Simulation summary

Crystal & Space group & Case & Theory & Remark & Result \\
\hline
molybdenum disilicide (MoSi$_2$) & I4/mmm & free-standing (110) nanofilm (thickness 0.68 nm), 3 atomic layers, with 5.6 N atoms/nm² adsorbed in an ordered layer on the top face, 300 K, current along [1-1-1] & RPBE on rescaled r2SCAN geometries & not checked against measurements & ballistic conductance per unit width at E − E$_F$ = -0.2 eV 3.99 G₀/nm; ballistic conductance per unit width at E − E$_F$ = -0.1 eV 4.43 G₀/nm; ballistic conductance per unit width at E − E$_F$ = +0.1 eV 3.20 G₀/nm; ballistic conductance per unit width at E − E$_F$ = +0.2 eV 2.84 G₀/nm \\
tungsten disilicide (WSi$_2$) & I4/mmm & free-standing (110) nanofilm (thickness 0.68 nm), 3 atomic layers, 300 K, current along [1-10] & RPBE on rescaled r2SCAN geometries & not checked against measurements & ballistic Landauer conductance per width 7.31 G₀/nm; area-specific ballistic conductance G$_{bal}$/A 0.823 ×10¹⁵ S/m²; Sharvin conductance per unit area relative to the bulk value 6.19; conductivity relative to bulk at the same constant relaxation time 3.52 \\
tantalum nitride (TaN) & P$\bar{6}$m2 & free-standing (0001) nanofilm (thickness 0.72 nm), 5 atomic layers, both faces Ta-terminated, 300 K, current along [11-20] & RPBE on rescaled r2SCAN geometries & not checked against measurements; functionals differ widely on its moments & ballistic conductance per unit width at E − E$_F$ = -0.2 eV 10.6 G₀/nm; ballistic conductance per unit width at E − E$_F$ = -0.1 eV 9.50 G₀/nm; ballistic conductance per unit width at E − E$_F$ = +0.1 eV 6.86 G₀/nm; ballistic conductance per unit width at E − E$_F$ = +0.2 eV 5.51 G₀/nm \\
scandium trialuminide (Al$_3$Sc) & Pm$\bar{3}$m & free-standing (110) nanofilm (thickness 0.72 nm), 5 atomic layers, both faces Al-terminated, with 4.2 F atoms/nm² adsorbed in an ordered layer on the top face, 300 K, current along [001] & PBEsol on rescaled r2SCAN geometries & not checked against measurements & ballistic Landauer conductance per width 6.32 G₀/nm; area-specific ballistic conductance G$_{bal}$/A 0.680 ×10¹⁵ S/m²; Sharvin conductance per unit area relative to the bulk value 1.16; conductivity relative to bulk at the same constant relaxation time 0.762; ballistic conductance ratio G/G$_{clean}$ (same crystallographic direction) 0.834 \\
palladium silicide (Pd$_2$Si) & P$\bar{6}$2m & free-standing (11$\bar{2}$0) nanofilm (thickness 0.32 nm), 5 atomic layers, unlike faces with the top one Pd-terminated and cut 0.44 Å above the next Pd layer, 300 K, current along [0001] & PBEsol on rescaled r2SCAN geometries & not checked against measurements & ballistic conductance per unit width at E − E$_F$ = -0.2 eV 2.59 G₀/nm; ballistic conductance per unit width at E − E$_F$ = -0.1 eV 2.39 G₀/nm; ballistic conductance per unit width at E − E$_F$ = +0.1 eV 1.83 G₀/nm; ballistic conductance per unit width at E − E$_F$ = +0.2 eV 2.37 G₀/nm \\
copper (Cu) & Fm$\bar{3}$m & free-standing (111) nanofilm (thickness 0.62 nm), 3 atomic layers, with 9 F atoms/nm² adsorbed in an ordered layer on the top face, 300 K, current along [10-1] & PBEsol on rescaled r2SCAN geometries & not checked against measurements & ballistic Landauer conductance per width 6.29 G₀/nm; area-specific ballistic conductance G$_{bal}$/A 0.789 ×10¹⁵ S/m²; Sharvin conductance per unit area relative to the bulk value 0.667; conductivity relative to bulk at the same constant relaxation time 0.449; ballistic conductance ratio G/G$_{clean}$ (same crystallographic direction) 0.599 \\
molybdenum phosphide (MoP) & P$\bar{6}$m2 & free-standing (0001) nanofilm (thickness 1.75 nm), 11 atomic layers, both faces Mo-terminated, with 5.5 O atoms/nm² adsorbed in an ordered layer on the top face, 300 K, current along [11-20] & RPBE on rescaled r2SCAN geometries & not checked against measurements & ballistic Landauer conductance per width 11.8 G₀/nm; area-specific ballistic conductance G$_{bal}$/A 0.518 ×10¹⁵ S/m²; Sharvin conductance per unit area relative to the bulk value 0.858; conductivity relative to bulk at the same constant relaxation time 0.544; ballistic conductance ratio G/G$_{clean}$ (same crystallographic direction) 0.870 \\
Os & P63/mmc & free-standing 4.1 nm thick (0001) film, 19 atomic layers, 300 K, current along [1-100] & DFT (r2SCAN) & not checked against measurements; a lower magnetic state may have been missed & ballistic conductance per unit width at E − E$_F$ = -0.2 eV 62.0 G₀/nm; ballistic conductance per unit width at E − E$_F$ = -0.1 eV 62.2 G₀/nm; ballistic conductance per unit width at E − E$_F$ = +0.1 eV 63.8 G₀/nm; ballistic conductance per unit width at E − E$_F$ = +0.2 eV 65.1 G₀/nm \\
rhodium (Rh) & Fm$\bar{3}$m & free-standing (111) nanofilm (thickness 0.66 nm), 3 atomic layers, 300 K, current along [1-21] & PBEsol on rescaled r2SCAN geometries & not checked against measurements & ballistic Landauer conductance per width 17.4 G₀/nm; area-specific ballistic conductance G$_{bal}$/A 2.06 ×10¹⁵ S/m²; Sharvin conductance per unit area relative to the bulk value 0.887; conductivity relative to bulk at the same constant relaxation time 0.682 \\
ruthenium aluminide (RuAl) & Pm$\bar{3}$m & free-standing (110) nanofilm (thickness 0.63 nm), 3 atomic layers, with 7.9 H atoms/nm² adsorbed in an ordered layer on the top face, 300 K, current along [1-10] & PBEsol on rescaled r2SCAN geometries & not checked against measurements; functionals differ widely on its moments & ballistic conductance per unit width at E − E$_F$ = -0.2 eV 6.72 G₀/nm; ballistic conductance per unit width at E − E$_F$ = -0.1 eV 6.08 G₀/nm; ballistic conductance per unit width at E − E$_F$ = +0.1 eV 6.15 G₀/nm; ballistic conductance per unit width at E − E$_F$ = +0.2 eV 5.98 G₀/nm \\
tantalum phosphide (TaP) & I4$_1$md & free-standing (112) nanofilm (thickness 1.09 nm), 10 atomic layers, unlike faces with the top one Ta-terminated, 300 K, current along [11-1] & DFT (r2SCAN) & not checked against measurements; magnetic here, unlike the bulk, perhaps spuriously; functionals differ widely on its moments & ballistic conductance per unit width at E − E$_F$ = -0.2 eV 1.75 G₀/nm; ballistic conductance per unit width at E − E$_F$ = -0.1 eV 2.50 G₀/nm; ballistic conductance per unit width at E − E$_F$ = +0.1 eV 3.25 G₀/nm; ballistic conductance per unit width at E − E$_F$ = +0.2 eV 2.82 G₀/nm \\
AlIr & Pm$\bar{3}$m & free-standing (100) nanofilm (thickness 1.95 nm), 13 atomic layers, both faces Al-terminated, 300 K, current along [010] & DFT (r2SCAN) & not checked against measurements; the relaxation wasn't fully converged; magnetic here, unlike the bulk, perhaps spuriously & ballistic conductance per unit width at E − E$_F$ = -0.2 eV 7.97 G₀/nm; ballistic conductance per unit width at E − E$_F$ = -0.1 eV 8.05 G₀/nm; ballistic conductance per unit width at E − E$_F$ = +0.1 eV 9.91 G₀/nm; ballistic conductance per unit width at E − E$_F$ = +0.2 eV 11.8 G₀/nm \\
aluminum (Al) & Fm$\bar{3}$m & free-standing (100) nanofilm (thickness 0.8 nm), 4 atomic layers, 300 K, current along [011] & PBEsol on rescaled r2SCAN geometries & not checked against measurements & ballistic Landauer conductance per width 15.7 G₀/nm; area-specific ballistic conductance G$_{bal}$/A 1.51 ×10¹⁵ S/m²; Sharvin conductance per unit area relative to the bulk value 1.04; conductivity relative to bulk at the same constant relaxation time 0.970 \\
molybdenum (Mo) & Im$\bar{3}$m & free-standing (110) nanofilm (thickness 2.9 nm), 13 atomic layers, with 7.1 N atoms/nm² adsorbed in an ordered layer on the top face, 300 K, current along [001] & DFT (r2SCAN) & not checked against measurements & ballistic conductance per unit width at E − E$_F$ = -0.2 eV 35.2 G₀/nm; ballistic conductance per unit width at E − E$_F$ = -0.1 eV 35.4 G₀/nm; ballistic conductance per unit width at E − E$_F$ = +0.1 eV 33.1 G₀/nm; ballistic conductance per unit width at E − E$_F$ = +0.2 eV 36.3 G₀/nm \\
Ir & Fm-3m & free-standing 3.11 nm thick (111) film, 14 atomic layers, with 7.8 O atoms/nm² adsorbed in an ordered layer on the top face, 300 K, current along [1-21] & PBEsol on rescaled r2SCAN geometries & not checked against measurements & ballistic Landauer conductance per width 59.7 G₀/nm; area-specific ballistic conductance G$_{bal}$/A 1.49 ×10¹⁵ S/m²; Sharvin conductance per unit area relative to the bulk value 0.738; conductivity relative to bulk at the same constant relaxation time 0.575; ballistic conductance ratio G/G$_{clean}$ (same crystallographic direction) 0.882 \\
copper dialuminide (CuAl$_2$) & I4/mcm & free-standing (100) nanofilm (thickness 0.8 nm), 8 atomic layers, both faces Al-terminated and cut 1.09 Å above the next Al layer, with 3.5 F atoms/nm² adsorbed in an ordered layer on the top face, 300 K, current along [010] & DFT (r2SCAN) & not checked against measurements & ballistic conductance per unit width at E − E$_F$ = -0.2 eV 7.51 G₀/nm; ballistic conductance per unit width at E − E$_F$ = -0.1 eV 7.41 G₀/nm; ballistic conductance per unit width at E − E$_F$ = +0.1 eV 7.94 G₀/nm; ballistic conductance per unit width at E − E$_F$ = +0.2 eV 7.83 G₀/nm \\
tungsten carbide (WC) & P$\bar{6}$m2 & free-standing (0001) nanofilm (thickness 1.85 nm), 13 atomic layers, both faces W-terminated, 300 K, current along [1-100] & RPBE on rescaled r2SCAN geometries & not checked against measurements & ballistic Landauer conductance per width 8.12 G₀/nm; area-specific ballistic conductance G$_{bal}$/A 0.338 ×10¹⁵ S/m²; Sharvin conductance per unit area relative to the bulk value 1.23; conductivity relative to bulk at the same constant relaxation time 1.26 \\
titanium disilicide (TiSi$_2$) & Fddd & free-standing (001) nanofilm (thickness 2.98 nm), with a the shortest axis and c the longest, 14 atomic layers, 300 K, current along [100] & PBEsol on rescaled r2SCAN geometries & not checked against measurements & ballistic Landauer conductance per width 21.0 G₀/nm; area-specific ballistic conductance G$_{bal}$/A 0.547 ×10¹⁵ S/m²; Sharvin conductance per unit area relative to the bulk value 0.813; conductivity relative to bulk at the same constant relaxation time 0.653 \\
ruthenium (Ru) & P6$_3$/mmc & free-standing (0001) nanofilm (thickness 1.07 nm), 5 atomic layers, 300 K, current along [11-20] & DFT (r2SCAN) & not checked against measurements & ballistic conductance per unit width at E − E$_F$ = -0.2 eV 22.3 G₀/nm; ballistic conductance per unit width at E − E$_F$ = -0.1 eV 23.5 G₀/nm; ballistic conductance per unit width at E − E$_F$ = +0.1 eV 25.3 G₀/nm; ballistic conductance per unit width at E − E$_F$ = +0.2 eV 25.0 G₀/nm \\
CoSi2 & Fm-3m & free-standing 1.12 nm thick (111) film, 11 atomic layers, both faces Si-terminated and cut 1.53 Å above the next Si layer, 300 K, current along [10-1] & DFT (r2SCAN) & not checked against measurements & ballistic Landauer conductance per width 10.3 G₀/nm; area-specific ballistic conductance G$_{bal}$/A 0.709 ×10¹⁵ S/m²; Sharvin conductance per unit area relative to the bulk value 0.888; conductivity relative to bulk at the same constant relaxation time 0.636 \\
ruthenium monosilicide (RuSi) & Pm$\bar{3}$m & free-standing (100) nanofilm (thickness 0.44 nm), 3 atomic layers, both faces Si-terminated, 300 K, current along [010] & RPBE on rescaled r2SCAN geometries & not checked against measurements & ballistic Landauer conductance per width 5.21 G₀/nm; area-specific ballistic conductance G$_{bal}$/A 0.914 ×10¹⁵ S/m²; Sharvin conductance per unit area relative to the bulk value 2.06; conductivity relative to bulk at the same constant relaxation time 1.24 \\
AlMo$_3$ & Pm$\bar{3}$n & free-standing (100) nanofilm (thickness 0.43 nm), 3 atomic layers, both faces Al/Mo-terminated, 300 K, current along the more conductive in-plane <100> axis & PBEsol on rescaled r2SCAN geometries & not checked against measurements; functionals differ widely on its moments & ballistic conductance per unit width at E − E$_F$ = -0.2 eV 5.97 G₀/nm; ballistic conductance per unit width at E − E$_F$ = -0.1 eV 4.69 G₀/nm; ballistic conductance per unit width at E − E$_F$ = +0.1 eV 5.00 G₀/nm; ballistic conductance per unit width at E − E$_F$ = +0.2 eV 4.23 G₀/nm \\
TiN & Fm-3m & free-standing 2.96 nm thick (100) film, 14 atomic layers, 300 K, current along [011] & PBEsol on rescaled r2SCAN geometries & not checked against measurements & ballistic conductance per unit width at E − E$_F$ = -0.2 eV 43.3 G₀/nm; ballistic conductance per unit width at E − E$_F$ = -0.1 eV 44.2 G₀/nm; ballistic conductance per unit width at E − E$_F$ = +0.1 eV 47.8 G₀/nm; ballistic conductance per unit width at E − E$_F$ = +0.2 eV 49.4 G₀/nm \\
NbAs & I41md & free-standing 0.59 nm thick (001) film, 4 atomic layers, unlike faces with the top one Nb-terminated, with 8.3 Cl atoms/nm² adsorbed in an ordered layer on the top face, 300 K, current along the less conductive in-plane <100> axis & PBEsol on rescaled r2SCAN geometries & not checked against measurements & ballistic Landauer conductance per width 2.06 G₀/nm; area-specific ballistic conductance G$_{bal}$/A 0.274 ×10¹⁵ S/m²; Sharvin conductance per unit area relative to the bulk value 5.04; conductivity relative to bulk at the same constant relaxation time 2.12; ballistic conductance ratio G/G$_{clean}$ (same crystallographic direction) 0.437 \\